substitutional Ag at a lattice site 4.0 Å below the ferromagnetic Ni(111) surface by rev-vdW-DF2 -> height of Ag above the clean surface's top atoms -3.96 Å, displacement of Ag from the lattice site 0.05 Å, distance from Ag to the nearest Ni 2.52 Å, Bader charge of Ag -0.16 e, change in the slab's magnetic moment -0.9 μB, largest displacement of a host atom 0.14 Å
substitutional Ag at a site 5.2 Å below the Mo(111) surface by rev-vdW-DF2 -> height of Ag above the clean surface's top atoms -5.12 Å, displacement of Ag from the lattice site 0.07 Å, distance from Ag to the nearest Mo 2.71 Å, Bader charge of Ag -0.61 e, largest displacement of a host atom 0.09 Å